DFT results

| crystal | system | method | result |
|---|---|---|---|
| polar orthorhombic HfO2 (space group 29) with a cation-site Sn fraction of 6.25% | epitaxially strained to the (001) plane of the polar phase at +2% biaxial strain, in its own lowest-energy orientation, single Hf30Sn2O64 SQS | r2SCAN+rVV10 | V/N_cation 33.90 Å³; mean in-plane stress (tensile positive) 5.7 GPa |
| polar orthorhombic Hf0.75Zr0.25O2 (space group 29) with a cation-site Si fraction of 6.25% | cell relaxed to zero stress, single Hf23Zr7Si2O64 SQS, all units switched together through Pbcm, oxygen penetrating the cation planes | r2SCAN+rVV10 | average volume per cation in the transition-state structure 32.59 Å³; theoretical bandgap energy (at the transition state) 4.60 eV |